Calculated properties

1. CaPt$_2$Ge$_3$ (space group #12): r²SCAN electrons per atom (filled shells, Pt 5d) 9.0, band centre from the Fermi level (filled shells, Pt 5d) -3.98 eV, electrons per atom (filled shells, Ge 4s) 1.5, band centre from the Fermi level (filled shells, Ge 4s) -8.83 eV, electrons per atom (filled shells, Ge 4p) 2.8, band centre from the Fermi level (filled shells, Ge 4p) -4.02 eV
2. RbNaPtP$_2$ (space group #63): r²SCAN electrons per atom (filled shells, Rb 4p) 6.0, band centre from the valence band top (filled shells, Rb 4p) -12.21 eV, electrons per atom (filled shells, Pt 5d) 9.0, band centre from the valence band top (filled shells, Pt 5d) -3.23 eV, electrons per atom (filled shells, P 3p) 3.9, band centre from the valence band top (filled shells, P 3p) -3.42 eV
3. CeNi$_2$Sn$_2$ (space group #129): r²SCAN electrons per atom (filled shells, Ce 5d) 2.3, band centre from the Fermi level (filled shells, Ce 5d) -2.40 eV, electrons per atom (filled shells, Ce 4f) 1.1, band centre from the Fermi level (filled shells, Ce 4f) -0.44 eV, electrons per atom (filled shells, Ni 3d) 8.9, band centre from the Fermi level (filled shells, Ni 3d) -1.78 eV
4. Na$_2$PbHf$_3$O$_8$ (space group #160): r²SCAN electrons per atom (filled shells, Pb 6s) 1.8, band centre from the valence band top (filled shells, Pb 6s) -5.52 eV, electrons per atom (filled shells, Pb 6p) 1.0, band centre from the valence band top (filled shells, Pb 6p) -3.21 eV, electrons per atom (filled shells, Hf 5d) 1.7, band centre from the valence band top (filled shells, Hf 5d) -3.71 eV
5. Zr$_6$MnIr$_5$ (space group #65): r²SCAN electrons per atom (filled shells, Zr 4d) 3.0, band centre from the Fermi level (filled shells, Zr 4d) -3.15 eV, electrons per atom (filled shells, Mn 3d) 5.8, band centre from the Fermi level (filled shells, Mn 3d) -2.16 eV, electrons per atom (filled shells, Ir 5d) 8.0, band centre from the Fermi level (filled shells, Ir 5d) -3.49 eV
6. ScNiRh4Ga2 (space group P4/mmm): r²SCAN electrons per atom (filled shells, Sc 3d) 1.8, band centre from the Fermi level (filled shells, Sc 3d) -2.92 eV, electrons per atom (filled shells, Ni 3d) 8.6, band centre from the Fermi level (filled shells, Ni 3d) -2.33 eV, electrons per atom (filled shells, Rh 4d) 8.4, band centre from the Fermi level (filled shells, Rh 4d) -2.77 eV
7. KNa$_2$SbBr$_6$ (space group #146): r2SCAN+rVV10 electrons per atom (filled shells, K 3p) 6.0, band centre from the valence band top (filled shells, K 3p) -12.32 eV, electrons per atom (filled shells, Sb 5s) 2.0, band centre from the valence band top (filled shells, Sb 5s) -7.31 eV, electrons per atom (filled shells, Sb 5p) 2.1, electrons per atom (filled shells, Br 4p) 5.5
8. La$_2$Cu$_3$InSn$_4$ (space group #115): r²SCAN electrons per atom (filled shells, In 5s) 1.0, band centre from the Fermi level (filled shells, In 5s) -7.04 eV, electrons per atom (filled shells, In 5p) 2.1, band centre from the Fermi level (filled shells, In 5p) -4.31 eV, electrons per atom (filled shells, Sn 5s) 1.4, band centre from the Fermi level (filled shells, Sn 5s) -7.95 eV
9. TiPd$_3$In$_2$ (space group #65): r²SCAN electrons per atom (filled shells, In 5p) 2.2, band centre from the Fermi level (filled shells, In 5p) -3.55 eV
10. Pd$_8$Al$_2$Si (space group #12): r²SCAN electrons per atom (filled shells, Pd 4d) 9.3, band centre from the Fermi level (filled shells, Pd 4d) -3.02 eV, electrons per atom (filled shells, Al 3p) 2.0, band centre from the Fermi level (filled shells, Al 3p) -3.79 eV, electrons per atom (filled shells, Si 3p) 2.6, band centre from the Fermi level (filled shells, Si 3p) -4.34 eV
11. Ba$_2$SmInTe$_5$ (space group #36): r2SCAN+rVV10 electrons per atom (filled shells, Te 5s) 1.8, band centre from the valence band top (filled shells, Te 5s) -10.17 eV, electrons per atom (filled shells, Te 5p) 4.8, band centre from the valence band top (filled shells, Te 5p) -1.68 eV
12. Hf$_2$AuC (space group #166): r²SCAN electrons per atom (filled shells, Hf 5d) 2.9, band centre from the Fermi level (filled shells, Hf 5d) -2.88 eV, electrons per atom (filled shells, Au 5d) 9.6, band centre from the Fermi level (filled shells, Au 5d) -4.71 eV, electrons per atom (filled shells, C 2p) 3.4, band centre from the Fermi level (filled shells, C 2p) -3.43 eV
13. Sc$_6$Ni$_5$Rh (space group #65): r²SCAN electrons per atom (filled shells, Sc 3d) 1.9, band centre from the Fermi level (filled shells, Sc 3d) -2.28 eV, electrons per atom (filled shells, Ni 3d) 8.9, band centre from the Fermi level (filled shells, Ni 3d) -2.08 eV, electrons per atom (filled shells, Rh 4d) 8.5, band centre from the Fermi level (filled shells, Rh 4d) -2.97 eV
14. TlTiVF6 (space group C2/c): r2SCAN+U electrons per atom (filled shells, V 3d) 3.4, band centre from the valence band top (filled shells, V 3d) -0.72 eV, electrons per atom (filled shells, F 2p) 5.6, band centre from the valence band top (filled shells, F 2p) -6.28 eV
15. Cs$_7$NbIn$_3$As$_5$ (space group #2): r2SCAN+rVV10 electrons per atom (filled shells, As 4s) 1.7, band centre from the valence band top (filled shells, As 4s) -9.87 eV, electrons per atom (filled shells, As 4p) 4.1, band centre from the valence band top (filled shells, As 4p) -1.69 eV
16. K$_2$(N$_3$)Br (space group #127): r²SCAN electrons per atom (filled shells, K 3p) 6.0, band centre from the valence band top (filled shells, K 3p) -12.70 eV, electrons per atom (filled shells, N 2p) 3.3, band centre from the valence band top (filled shells, N 2p) -4.17 eV, electrons per atom (filled shells, Br 4p) 5.8, band centre from the valence band top (filled shells, Br 4p) -1.55 eV